DFT results

With ωB97X-D3(BJ), we obtain for the gas-phase protolysis Al(N(CH3)2)3 + HI → Al(N(CH3)2)2I + HN(CH3)2 a length of the newly formed Al–I bond in the first product of 2.46 Å, a Mayer bond order of the first product's new aluminum–iodine bond of 1.13, a q_Al (Hirshfeld, product 1) of 0.52 e, a r_H–N (new bond in product 2) of 1.01 Å and a Mayer's bond order for the new hydrogen-nitrogen bond in the second-listed product of 0.98.
Calculations on an intermediate species in the vapor-phase ligand exchange of TaI5 with AlH3 producing TaHI4 and AlH2I (singlet state, after bond formation but before bond cleavage) with ωB97X-D3(BJ) yield an aluminum–iodine distance for the bond that the reaction forms of 2.59 Å and a MBO of the Al–I bond that forms in the reaction of 0.68.